First-principles data

Crystal, Space group, Method, Result
Mg2S4TeZn3, Cm, DFT-r2SCAN, cell length a 6.885 Å; cell parameter along the b axis 3.975 Å; c-axis lattice parameter 16.67 Å
C5HfZr4, I4/mmm, DFT-PBEsol, cell length a 3.293 Å; c-axis lattice parameter 23.28 Å
Al3MoN6Nb2, P3m1, DFT-r2SCAN, cell length a 3.097 Å; c-axis lattice parameter 16.80 Å
Ag7Al3, P1, DFT-r2SCAN, cell length a 3.991 Å; cell parameter along the b axis 4.075 Å; c-axis lattice parameter 10.41 Å